{"formula": "ZB InAs", "case": "silicon in an interstitial position, q = +2", "xc": "r²SCAN", "remark": "the host's gap nearly or wholly closes in this functional", "on-site force constant of Si (in any direction) [eV/Å²]": 5.1}
{"formula": "cubic BAs", "sg": "F-43m", "case": "Si on As's site, charge -1", "xc": "HSE", "on-site force constant of Si (in any direction) [eV/Å²]": 20.4}
{"formula": "diamond-cubic Ge", "sg": "Fd-3m", "case": "Si on Ge's site, neutral", "xc": "r²SCAN", "on-site force constant of Si (in any direction) [eV/Å²]": 12.3}
{"formula": "w-AlN", "case": "silicon substitutional on nitrogen, q = -1", "xc": "GGA-PBEsol", "on-site force constant of Si (softest direction) [eV/Å²]": 21.1, "on-site force constant of Si (intermediate direction) [eV/Å²]": 22.3, "on-site force constant of Si (stiffest direction) [eV/Å²]": 22.3}